Calculated properties

rhombohedral KNbO3 [R3m], Zr substituting for Nb, 1 in 7; r2SCAN meta-GGA; a-axis length 5.708 angstrom; c 7.002 angstrom; mean distance between the dopant and its 3 nearest neighbours 2.052 angstrom; lattice volume change on a per-atom basis 1.192 %
Hf2ZrSe3Te3, As atom occupying a Te lattice site (As_{Te}) (site 1 of 3) in a sheet, As doping level: 11.1%; r2SCAN meta-GGA; electronic density of states near the Fermi level (within about 0.4 eV) 0.129 states/eV per atom
CuInSe2 [R3m], (11-20) surface, 6.1 Å film; DFT (PBE); calculated band gap 0.34 eV; vs measured: bulk CuInSe2 (chalcopyrite, I-42d): band gap 1.05 eV
InGaAlAs3 [No. 8], Pb atom occupying a Ga lattice site (Pb_{Ga}) (site 2 of 2), 1 of 6 replaced; DFT (PBE) (remark: doubtful: it includes the strain energy of another functional's geometry); substitution energy E_sub 1.51 eV
SD-Li2PNO2, neutral N self-interstitial (N_{i}), supercell of 48 atoms; r²SCAN+D3(BJ)-ATM; calculated largest spacing between adjacent energy levels near the Fermi level 3.793 eV; calculated energy separation between the highest filled and lowest empty states 1.519 eV
GeTi2VO8 [No. 35], neutral Ge-on-Ti antisite (Ge_{Ti}) (site 2 of 2), supercell of 24 atoms; HSE03; calculated energy separation between the highest filled and lowest empty states 2.325 eV; total magnetic moment per cell 2 μB; maximum atom-resolved spin moment 0.976 μB
TlGaS2 [No. 156], 2D slab, layer number N = 1; DFT-LDA (remark: doubtful); CBM depth below vacuum 5.73 eV
AuIn2Ag2 [No. 42]; PET-OMAD-S (machine-learned potential); volume 19.3 Å³/atom
ZrTiS3Se [No. 156], Cl atom occupying a Se lattice site (Cl_{Se}), 1 of 4 replaced; r²SCAN+D3(BJ); a-axis length 3.577 angstrom; c 11.69 angstrom; mean distance between the dopant and its 3 nearest neighbours 2.576 angstrom; lattice volume change on a per-atom basis -0.313 %
W2S3Te [Pmc21], sheet, 2 layers; r²SCAN+rVV10; mh* (harmonic average over directions) 1.807 m₀
ordered AlP0.75As0.25 [No. 160], Sb atom occupying an As lattice site (Sb_{As}), 1 of 4 replaced; DFT (PBEsol); a-axis length 3.928 angstrom; c 38.51 angstrom; mean distance between the dopant and its 4 nearest neighbours 2.561 angstrom; lattice volume change on a per-atom basis 1.563 %
AlGaB3N2P3 [No. 8]; MACE-MPA-0 (machine-learned potential); formation energy from the elements -0.22 eV/atom